Within a mean-field microkinetic model on optB88-vdW//rev-vdW-DF2 (worse than guessing on published processes), Rh thermal ALD on Rh(111) with RhCl3 as the precursor and H2O as the co-reactant (doses: 10 Pa for 2 s then 100 Pa for 10 s, with 5 s purges) (remark: this model missed its lab check; unlimited, CVD-like growth from an endless supply of gas, with solid RhO2 favoured) is found to have a net GPC (Rh, 400 °C) of 27 atoms/nm².

Within a mean-field microkinetic model on optB88-vdW//rev-vdW-DF2 (worse than guessing on published processes), thermal ALD of RhSi on Si-terminated MnP-type RhSi(011) (axes b < a < c) from Rh(Me-amd)(CO)2, then SiH2I2 (doses: 10 Pa for 2 s then 100 Pa for 10 s, with 5 s purges, Me-amd: N,N'-dimethylacetamidinate) (remark: this model missed its lab check; growth from the precursor alone may be false; the precursor already loosens a ligand as it lands; the model has no sink for the precursor's carbon, so any that stays limits growth; unlimited, CVD-like growth from an endless supply of gas, off the film's composition, with solid C favoured) is found to have a net GPC (Rh, 200 °C) of 4.8 atoms/nm², a net GPC (Si, 200 °C) of 0.065 atoms/nm², a net GPC (Rh, 300 °C) of 660 atoms/nm², a net GPC (Si, 300 °C) of 2.5 atoms/nm², a net GPC (Rh, 400 °C) of 23000 atoms/nm² and a net GPC (Si, 400 °C) of 35 atoms/nm².